DFT results

Within optB88-vdW, Mn3Sc2HfGe3 (space group No. 38) (remark: doubtful: it includes the strain energy of another functional's geometry) is found to have a formation energy of -0.50 eV/atom.

Pt6SrB2 (space group No. 191) was studied in MS2 (remark: doubtful: it includes the strain energy of another functional's geometry), where its formation energy equals -0.43 eV/atom.

TiAg2 (space group Cmcm) was studied in AM05 (remark: not the ground state; doubtful: it includes the strain energy of another functional's geometry), where its formation energy equals 0.01 eV/atom.

Within HSE06, Y2SiSe (space group No. 141) (remark: doubtful: it includes the strain energy of another functional's geometry) is found to have a formation energy of -1.52 eV/atom.

Within r2SCAN, lithium thioindate (LiInS2) (space group No. 115) is found to have a formation energy of -1.15 eV/atom.

cadmium zirconate (CdZrO3) (space group No. 62) was studied in r2SCAN-L (remark: doubtful: it includes the strain energy of another functional's geometry), where its formation energy equals -2.66 eV/atom.

Sn2Ag (space group No. 194) was studied in r2SCAN, where its formation energy equals 0.21 eV/atom.

Within PET-OMat-S (machine-learned potential), GaMo2C MAX phase (space group No. 194) is found to have a formation energy of -0.16 eV/atom.

Se2Cl (space group No. 12) was studied in LDA, where its formation energy equals -0.24 eV/atom.

Within r2SCAN, AlZn2AgLa (space group No. 44) is found to have a formation energy of -0.36 eV/atom.

Within PET-OMat-S (machine-learned potential), CaLa2Zn (space group P4/mmm) is found to have a formation energy of -0.13 eV/atom.

CaSnO2S (space group P4mm) was studied in HSE06 (remark: doubtful: it includes the strain energy of another functional's geometry), where its formation energy equals -1.95 eV/atom.

AuWHf2 (space group No. 123) was studied in TPSS, where its formation energy equals -0.27 eV/atom.

AuLu3O6 (space group No. 2) was studied in PBEsol, where its formation energy equals -2.78 eV/atom.

Within LDA, chalcopyrite BeGeP2 is found to have a formation energy of -0.29 eV/atom.

Within MS2, LiCuAl2SeTe3 (space group P1) (remark: doubtful: it includes the strain energy of another functional's geometry) is found to have a formation energy of -0.63 eV/atom.

arsenopyrite-type RuSbTe was studied in r2SCAN, where its formation energy equals -0.38 eV/atom.

Within r2SCAN, Ga2ZnBaSi (space group No. 119) is found to have a formation energy of -0.35 eV/atom.

RuYLa2Sr (space group No. 123) was studied in PBEsol, where its formation energy equals -0.09 eV/atom.

Pd3Sr2Ge (space group No. 166) was studied in optB88-vdW, where its formation energy equals -0.79 eV/atom.

Within SevenNet-0 (machine-learned potential), Pd9VTa2 (space group No. 164) is found to have a formation energy of -0.41 eV/atom.

AlZn2Ba (space group No. 166) was studied in MS2, where its formation energy equals -0.17 eV/atom.

Within r2SCAN, Ti3Nb3Ge2Si (space group No. 189) is found to have a formation energy of -0.67 eV/atom.

Within SevenNet-l3i5+D3(BJ) (machine-learned potential), cubic HfCaF6 is found to have a formation energy of -3.96 eV/atom.

Within LDA, In2Ga2AsSb3 (space group No. 160) (remark: doubtful: it includes the strain energy of another functional's geometry) is found to have a formation energy of -0.07 eV/atom.

BeCdSn2Bi4 (space group I-4) was studied in PET-OMat-S (machine-learned potential), where its formation energy equals 0.17 eV/atom.

Within PBEsol, barium arsenide (Ba3As2) (space group No. 164) is found to have a formation energy of -1.08 eV/atom.

Within optPBE-vdW, Ti2VRh (space group P4/mmm) is found to have a formation energy of -0.45 eV/atom.

BaLa2Ru (space group R3m) was studied in MS-B86bl, where its formation energy equals -0.11 eV/atom.

WTaN2 (space group No. 174) was studied in HSE06 (remark: doubtful: it includes the strain energy of another functional's geometry), where its formation energy equals -0.68 eV/atom.

Within r2SCAN, Au3AgPd4Sc4 (space group No. 44) is found to have a formation energy of -0.82 eV/atom.

Within PET-OMat-S+D3(BJ) (machine-learned potential), Zn4S2SeTe (space group No. 156) is found to have a formation energy of -0.65 eV/atom.